We ran SevenNet-0 (machine-learned potential) on CdAuSn (F-43m) and found that its E_form is -0.2 eV atom⁻¹.

We ran r²SCAN on triclinic zinc mercury sulfide Zn₂HgS₃ (No. 1) and found that its E_form is -0.6 eV atom⁻¹.

We ran PET-OMat-S (machine-learned potential) on orthorhombic intermetallic MnAu₅ (No. 38) (remark: not the ground state) and found that its E_form is 0.0 eV atom⁻¹.

When cubic lead titanium tin oxide PbTi₂SnO₆ (No. 225) is calculated with PBEsol, the E_form is -2.3 eV atom⁻¹.

When orthorhombic intermetallic BaSrPt₂Sn₆ (No. 38) is calculated with WC (remark: doubtful: it includes the strain energy of another functional's geometry), the E_form is -0.7 eV atom⁻¹.

We ran AM05 on monoclinic As1 Ga3 Sb2 (No. 8) (remark: doubtful: it includes the strain energy of another functional's geometry) and found that its E_form is 0.0 eV atom⁻¹.

We ran MACE-MPA-0 (machine-learned potential) on trigonal intermetallic IrPt₆Ag₃ (No. 156) and found that its E_form is 0.0 eV atom⁻¹.

We ran r²SCAN on Zr3Rh4Ni (P4/mmm) and found that its E_form is -0.7 eV atom⁻¹.

When trigonal palladium titanium germanide PdTi₇Ge₄ (No. 164) is calculated with PBEsol, the E_form is -0.6 eV atom⁻¹.

When tetragonal Ca2 Ge1 Mg1 N1 (No. 123) is calculated with SOGGA, the E_form is -0.7 eV atom⁻¹.

When cubic lead scandium bismuth oxide Pb₂ScBiO₆ (No. 225) is calculated with vdW-DF-cx (remark: doubtful: it includes the strain energy of another functional's geometry), the E_form is -1.7 eV atom⁻¹.

We ran r2SCAN+rVV10 on Fe3SiTe2 (P63/mmc) and found that its E_form is -0.1 eV atom⁻¹.

We ran MS0 on tetragonal intermetallic Ru₃Mo₃Ni₂ (No. 99) and found that its E_form is 0.1 eV atom⁻¹.

When rhombohedral Ge2 Ir1 Li1 O6 (No. 146) is calculated with PBEsol, the E_form is -1.4 eV atom⁻¹.

When Mg2LaSbO6 (R3) is calculated with WC (remark: doubtful: it includes the strain energy of another functional's geometry), the E_form is -2.5 eV atom⁻¹.

We ran r²SCAN on orthorhombic magnesium cadmium hafnium oxide MgCdHfO₄ (No. 74) and found that its E_form is -2.9 eV atom⁻¹.